First-principles data

optB86b-vdW gives monoclinic Ga3Te2S [#8] a V/N of 27.7 Å^3/atom. HSE06, as a correction to r²SCAN+rVV10 gives the monoclinic Cd4(SH)S3Br(001) surface [#11] a HSE06 ionization potential of the most stable surface of 7.48 eV and an EA (HSE06) of 4.91 eV.